{"formula": "NaLiPb₂S₃", "sg": "Cm", "xc": "GAM", "volume [Å³ per atom]": 28.0}
{"formula": "Cs2RbI3Br6", "sg": "C2/m", "xc": "PBEsol", "volume [Å³ per atom]": 37.9}
{"formula": "NiPtAl", "sg": "Pnma", "xc": "LDA", "volume [Å³ per atom]": 12.7}
{"formula": "Co₃CSn", "sg": "R3̄m", "xc": "r2SCAN", "volume [Å³ per atom]": 11.2}
{"formula": "Ti₅MoMn₆", "sg": "Immm", "xc": "PBEsol", "volume [Å³ per atom]": 12.7}
{"formula": "LaScZn₈Ga₄", "sg": "C2/m", "xc": "r2SCAN+D3(BJ)-ATM", "volume [Å³ per atom]": 16.9}
{"formula": "GeGa₂Te₄", "sg": "I4̄", "xc": "B3PW91", "volume [Å³ per atom]": 34.5}
{"formula": "Pt₈In", "sg": "I4/mmm", "xc": "PBEsol", "volume [Å³ per atom]": 15.4}
{"formula": "CsRbSn4Br10", "sg": "I422", "xc": "HSE06", "volume [Å³ per atom]": 35.9}
{"formula": "Ti3SiO", "sg": "Cmcm", "xc": "r2SCAN", "volume [Å³ per atom]": 13.0}
{"formula": "ordered BaCd₀.₅Zn₀.₅OS", "sg": "P3m1", "xc": "SevenNet-0+D3(BJ) (machine-learned potential)", "volume [Å³ per atom]": 22.9}
{"formula": "K₂CdPbO₄", "sg": "P2/m", "xc": "PBEsol", "volume [Å³ per atom]": 15.2}
{"formula": "Y₅PtAu₄", "sg": "P4/mmm", "xc": "MACE-MPA-0 (machine-learned potential)", "volume [Å³ per atom]": 23.1}
{"formula": "ordered Cd₀.₂₅Zn₀.₂₅Hg₀.₅S₀.₂₅Te₀.₇₅", "sg": "Amm2", "xc": "LDA", "volume [Å³ per atom]": 29.7}
{"formula": "ordered Si₀.₅Sn₀.₅", "sg": "P4₃22", "xc": "PET-OMAD-S (machine-learned potential)", "volume [Å³ per atom]": 26.7}
{"formula": "CoNi₇", "sg": "Fm3̄m", "xc": "PBEsol", "volume [Å³ per atom]": 10.4}
{"formula": "Co₅Ni₂", "sg": "C2/m", "xc": "EAM (force field)", "volume [Å³ per atom]": 11.8}
{"formula": "Ti3CoRu2Si3", "sg": "Amm2", "xc": "PBEsol", "volume [Å³ per atom]": 13.5}
{"formula": "SrLaAgTe3", "sg": "P21/m", "xc": "r2SCAN", "volume [Å³ per atom]": 34.0}
{"formula": "Sn₂Ge₅C", "sg": "Pm", "xc": "GFN1-xTB (tight binding)", "volume [Å³ per atom]": 22.0}
{"formula": "Fe5Ag4Ni", "sg": "Pmmm", "xc": "PET-OMat-S (machine-learned potential)", "volume [Å³ per atom]": 14.3}
{"formula": "ordered Mg₀.₈Zn₀.₂In", "sg": "P1̄", "xc": "PBEsol", "volume [Å³ per atom]": 22.0}
{"formula": "Pb₂CdTe₃", "sg": "Immm", "xc": "PET-OMat-S (machine-learned potential)", "volume [Å³ per atom]": 33.2}
{"formula": "Hf5ZrN6", "sg": "P-6", "xc": "r2SCAN", "volume [Å³ per atom]": 12.8}
{"formula": "Ti₃NbCo₄Cu₂", "sg": "Amm2", "xc": "HSE06", "volume [Å³ per atom]": 13.2}
{"formula": "Cu₆InSn", "sg": "P6̄m2", "xc": "PBEsol", "volume [Å³ per atom]": 13.7}
{"formula": "Zr₅In₃", "sg": "Fmmm", "xc": "PET-OMAD-S (machine-learned potential)", "remark": "doubtful: it relaxed to a cell whose proportions differ from the given one's by over 8%", "volume [Å³ per atom]": 21.6}
{"formula": "In5AlAs6", "sg": "R3", "xc": "PET-OMAD-S (machine-learned potential)", "volume [Å³ per atom]": 27.3}
{"formula": "InAl2As3", "sg": "Pmn21", "xc": "PBEsol", "volume [Å³ per atom]": 24.5}
{"formula": "MgSc₂Sn₂", "sg": "P4/mbm", "xc": "r2SCAN", "volume [Å³ per atom]": 23.3}
{"formula": "Ti₃NbAl₈", "sg": "Cm", "xc": "MACE-MPA-0 (machine-learned potential)", "volume [Å³ per atom]": 15.8}
{"formula": "Ag₁₂SnSb₃", "sg": "Fmm2", "xc": "PET-OMat-S (machine-learned potential)", "volume [Å³ per atom]": 19.7}